Simulation summary

With HSE06 on r2SCAN geometries, we obtain for an O atom (bonded to 3 In at 2.07 to 2.13 Å) in a-InGaZnO (In:Ga:Zn = 3:2:1) (non-defective cell, melt-quench realization 2) (remark: such values missed their lab check; a learned potential made the glass) a ¹⁷O quadrupolar coupling constant C_Q of 6.39 MHz.
With HSE06 on r2SCAN geometries, we obtain for an O vacancy (charge +1; the missing O was bonded to 1 In and 2 Ga; nearest metals Ga at 2.1 Å, Ga at 2.5 Å, In at 2.6 Å, In at 3.3 Å and Ga at 3.3 Å) in a-InGaO (In:Ga = 2:1) (remark: not checked against measurements; a learned potential made the glass; it may ionize in a larger cell; this form is never the stable one in HSE06) an RMS field spread σB of the whole In, Ga and H EPR hyperfine pattern about its center of gravity of 105.7 mT, a root-mean-square width of the entire electron spin resonance spectrum arising from indium, gallium and hydrogen hyperfine interactions (neglecting the nucleus that broadens it most) of 48.8 mT and a participation ratio (PR) of the spin density as a fraction of a roughly 180-atom cell of 0.032.
Calculations on the reaction Ti* + F* + CH4(g) → Ti(CH3)* + HF(g) at a top Ti atom (originally bonded to 4 O and 2 F) on anatase TiO2(101) fluorinated to 10.3 F per nm² (A = 1.16 nm² per surface cell) with ωB97M-V//r2SCAN+rVV10 (remark: not checked against measurements; a state may be metastable) yield a ΔE_uptake of the ligand of 1.80 eV.
With PBE0-D3(BJ)//ωB97X-D3(BJ), we obtain for the gas-phase dissociative electron attachment e⁻ + In(MeCp)Me2 → InMe2 + MeCp⁻ (remark: not checked against measurements) an Eth (thermochemical, 0 K) of 0.88 eV.
Calculations on the RhF4 adsorbate on Rh(111) with optB88-vdW//rev-vdW-DF2 (remark: the same calculation in rev-vdW-DF2 missed its lab check) yield an adsorption energy E_ads (negative = bound) of -4.11 eV and a formation energy relative to Rh(s), HF(g) and H2(g) of 0.63 eV.
With ωB97M-V//ωB97X-D3(BJ), we obtain for the MoH2F3⁻ + F dissociation channel of electron attachment to an isolated MoH2F4 molecule (remark: not checked against measurements) an Eth (thermochemical, 0 K) of 1.34 eV.
With ωB97M-V//ωB97X-D3(BJ), we obtain for the gas-phase dissociative electron attachment e⁻ + BClI2 → BI2⁻ + Cl (remark: not checked against measurements) an Eth (thermochemical, 0 K) of 3.10 eV.
Calculations on a v_Si center in 4H-carborundum (polytype: 4H, defect charge: -1, total spin: 3/2, Si site: hexagonal, approx. defect point group: C3v) with DD-PBE0 on HSE06 geometries yield a total carbon spin population of 2.83 electrons and a total silicon spin population of 0.17 electrons.
Calculations on an O atom (bonded to 4 In; 3.44 Å from the defect) at an O vacancy holding one H (charge -1; as H on metal; the missing O was bonded to 3 In; nearest metals In at 1.9 Å, In at 2.2 Å, In at 2.4 Å, In at 2.5 Å and Ga at 3.6 Å) in a-InGaZnO (In:Ga:Zn = 5:1:6) with HSE06 on r2SCAN geometries (remark: such values missed their lab check; a learned potential made the glass; it may ionize in a larger cell; metals trap two of the electrons, and in HSE06 such forms are almost never as stable as charge +1; includes a lasting rearrangement of the glass) yield a ¹⁷O quadrupolar coupling constant C_Q of 2.43 MHz.
Calculations on thermal ALD growth of RuSi by alternating exposure of Ru/Si-terminated CsCl-type RuSi(110) to Ru(CO)5 and then SiH4 (doses: 10 Pa for 2 s then 100 Pa for 10 s, with 5 s purges) with a mean-field microkinetic model on optB88-vdW//rev-vdW-DF2 (worse than guessing on published processes) (remark: this model missed its lab check; growth from the precursor alone may be false; the model has no sink for the precursor's carbon, so any that stays limits growth; unlimited, CVD-like growth from an endless supply of gas, off the film's composition, with solid C favoured) yield a net areal density of Ru atoms added per cycle at 200 °C of 390 atoms/nm², a net areal density of Si atoms added per cycle at 200 °C of 590 atoms/nm², a net areal density of Ru atoms added per cycle at 400 °C of 130000 atoms/nm² and a net areal density of Si atoms added per cycle at 400 °C of 200000 atoms/nm².
Calculations on surface-bound MoO(OH)Br2 on silicon-terminated Mo3Si(110) with rev-vdW-DF2 yield a shortest Mo-Si distance (adsorbate Mo, surface Si) of 2.40 Å, a nearest-neighbor distance from adsorbate Mo to surface Mo of 2.81 Å, a shortest Br-Mo distance (adsorbate Br, surface Mo) of 2.85 Å, a shortest O-Si distance (adsorbate O, surface Si) of 1.74 Å, a shortest O-Mo distance (adsorbate O, surface Mo) of 2.18 Å and a maximum Mo-Br bond length within the adsorbate of 2.75 Å.
Calculations on a neutral H atom interacting with a neutral I atom in vacuum (vs. Ecm, classical scattering on the repulsive part of V(r), lowest state found) with scalar-relativistic ωB97M-V (remark: not checked against measurements) yield a momentum-transport cross section for collisions at 100 eV of 1.23 Å², a momentum-transport cross section for collisions at 300 eV of 0.569 Å², a momentum-transport cross section for collisions at 1000 eV of 0.210 Å² and a momentum-transport cross section for collisions at 3000 eV of 0.0681 Å².
With B2GP-PLYP-D3(BJ)//ωB97X-D3(BJ), we obtain for the gas-phase ion-pair formation e⁻ + GeCl2(PMe3) → GeCl2⁻ + PMe3⁺ + e⁻ (remark: not checked against measurements) an Eth (thermochemical, 0 K) of 7.48 eV.
Calculations on the elementary step SiCl2I* + * → SiCl2* + I* on NbSi2(10-12) with Si termination with harmonic transition-state theory on r2SCAN+rVV10//rev-vdW-DF2 (remark: the same calculation in rev-vdW-DF2 missed its lab check on barriers) yield a log10(k1/s⁻¹), forward step, T = 200 °C of 11.9, a log10(k1/s⁻¹), forward step, T = 300 °C of 12.0, a log10(k1/s⁻¹), forward step, T = 400 °C of 12.1 and a log10 of the reverse rate constant in s⁻¹ at 300 °C, per site at unit coverages of 7.1.
Calculations on Zn impurity at the Sigma 3 (112) symmetric tilt boundary about [1-10] in bcc Mo (solute on the roomiest Mo site, 0.73 nm² of boundary per solute atom) with r2SCAN (remark: this method missed its lab check) yield an E_seg relative to a substitutional site in bulk Mo (negative if bound) of 0.00 eV.
With r2SCAN ΔSCF on r2SCAN+rVV10 geometries, we obtain for an O atom (in CHO2; bonded to H and C) of reacted HCOOH (split into CHO2 (on Al and Ru) and H (on Ru)) on RuAl(110) (clean surface) (surface coverage 1.00 nm⁻²) (remark: its lab check passed, but had no case like this; other products may be lower) an O 1s BE (vs. EF, one-point calibration to experiment) of 532.78 eV.
With ωB97M-V/SMD//B3LYP-D4, we obtain for the Si-N bond-breaking reaction in wet etching of silicon nitride (modeled as a Si(NHSiH3)2F-NHSiH3 cluster) by aqueous HF2⁻ with NH4⁺ (microsolvated by 3 additional H2O, c(preassociated etchant) = 1 mol/L, associative path) (remark: this method missed its lab check) a ΔG(separated reactants → product complex) at 25 °C of -41.3 kJ mol⁻¹.
Calculations on the aqueous cleavage of the Si-O bond of Si(C3H7)(OH)2-OSiH3 (a cluster model of a low-k film or a silane's monolayer) by water (helped by H3PO4) (3 additional explicit H₂O, etchant at 1 mol L⁻¹, associative reaction path) with PBE0-D3(BJ)/SMD//B3LYP-D4 (remark: this method missed its lab check) yield a G_rel of the reactant complex (RC) at 25 °C, with the infinitely separated reactants set to zero of 24.5 kJ mol⁻¹, a G_rel of the 1st TS (forming Si–O bond, 25 °C, zero at separated reactants) of 87.7 kJ mol⁻¹, a Gibbs energy of the addition intermediate at 25 °C measured from the isolated reactants of 75.4 kJ mol⁻¹, a ΔG(TS2, Si–O cleavage + 2 H transfers) vs. separated reactants at 25 °C of 91.4 kJ mol⁻¹ and a ΔG(separated reactants → product complex) at 25 °C of 35.7 kJ mol⁻¹.
With LAK ΔSCF on r2SCAN geometries, we obtain for an In atom (with a share of the trapped electrons; neighbours O at 2.18, 2.28 and 2.42 Å; nearest metal Ga at 3.05 Å; 3.42 Å from the defect) at interstitial H (charge -1; as a hydroxyl; nearest metals Zn at 2.4 Å, Zn at 2.5 Å, Zn at 2.6 Å, In at 3.3 Å and Ga at 3.4 Å) in low-density amorphous InGaZnO4 (5.53 g/cm³) (remark: not checked against measurements; a learned potential made the glass; it may ionize in a larger cell; metals trap two of the electrons, and in HSE06 such forms are almost never as stable as charge +1; includes a lasting rearrangement of the glass; without the cell's charged background, about 0.2 eV higher per unit of positive charge) an In 3d XPS binding energy shift vs. the mean over In atoms in the defect-free film of -0.41 eV.
Calculations on the reaction Ta(NMe2)5 → Ta(NMe2)4* + NMe2* (Ta(NMe2)5 = pentakis(dimethylamido)tantalum) at a full inhibitor layer of acetylacetone (enol) (bound by Hacac → C5H7O2* + ½ H2; 2.7 per nm²), less one molecule per cell, on bare W(110) slab (1.48 nm² periodic slab, gas held at 10 Pa) with transition-state theory on r2SCAN+rVV10 (remark: not checked against measurements; with estimated vibrations) yield an activation energy for reaction out of the adsorbed state from the Arrhenius equation at 250 °C of 1.29 eV, a log10 of the first-order pre-exponential factor for reaction of the adsorbed species in s⁻¹ at 250 °C of 9.6, a log10(k/s⁻¹) from the adsorbed state at 250 °C of -2.8 and a log10 of the site-normalized forward reaction rate in s⁻¹ at 250 °C, treating the reaction as irreversible of -8.8.
With LAK on r2SCAN geometries, we obtain for a Ga atom (neighbours O at 1.83, 1.86 and 1.91 Å; nearest metal Ga at 2.74 Å; 1.73 Å from the defect) with the most spin in its sphere at an O vacancy (charge +1; the missing O was bonded to 3 Ga; nearest metals Ga at 1.7 Å, Ga at 1.7 Å, Ga at 1.8 Å, Ga at 3.7 Å and Ga at 3.7 Å) in Ga2O3 in the amorphous state (remark: a learned potential made the glass; this form is never the stable one in HSE06) a local s spin magnetization inside the PAW sphere of 0.076 electrons, a p-orbital spin population in the atom's PAW sphere of 0.088 electrons and a spin-up minus spin-down d occupation in the atom's PAW sphere of 0.015 electrons.
With r2SCAN-D4/SMD//B3LYP-D4, we obtain for the aqueous-phase oxidation of SiH2(OH)-Ge(SiH3)3 (a model cluster for SiGe) with H2O2 at the Si-Ge bond (1 M etchant, +3 explicit H2O, multi-step oxidation) (remark: this method missed its lab check; the change with temperature is unreliable; ωB97M-V's barriers for Ge and SiGe are far above those from measured etch rates) a log10(k_Eyring/s⁻¹) per bond at 80 °C with 1 mol/L etchant of 2.4.
Calculations on the gas-phase ion-pair formation e⁻ + ZnH(OSiMe3) → Zn(OSiMe3)⁺ (rearranged) + H⁻ + e⁻ with PBE0-D3(BJ)//ωB97X-D3(BJ) (remark: not checked against measurements) yield an Eth (thermochemical, 0 K) of 8.87 eV.
Calculations on monoclinic (P21/c) Hf0.5Zr0.5O2 with Be on 3.12% of the cation sites and compensating vacancies on 1.56% of the O sites (clamped to the polar phase's (001) plane at -2% biaxial strain, in its own lowest orientation, one quasi-random Zr16Hf15BeO63 cell) with r2SCAN+rVV10 yield an ECN of Be of 3.0, a mean bond length around Be of 1.560 Å, an ECN of Hf of 6.6, a mean bond length around Hf of 2.107 Å, an ECN of Zr of 6.6 and a mean bond length around Zr of 2.119 Å.